Q: What does rev-vdW-DF2 give for the reaction Ti(N(CH3)2)2Cl2* + SiH3* → Ti(N(CH3)2)2Cl* + SiH3Cl* on Si/Ti-terminated C54-TiSi2(131) (axes a < b < c) (remark: this method missed its lab check)?
A: The activation energy relative to the separately adsorbed reactants is 1.29 eV.

Task: estimate the HSE06 ΔSCF on r2SCAN+rVV10 geometries result for a Ti atom (bonded to 4 F, and to 2 O of the surface) of intact adsorbed TiF4 on non-crystalline HfO2 carrying 6.7 OH per nm² of surface (coverage 0.84 per nm²) (remark: not checked against measurements; one small patch, and a learned potential made the glass; partly dissociated, with a bond stretched by over 18%; a bond of the surface opens; less sure, as electrons probably drifted into a level that the hole pulls down; less sure for a transition metal in a compound).
Answer: shift in Ti 2p3/2 core ionisation energy relative to titanium attached to 4 F in TiF4 gas -3.41 eV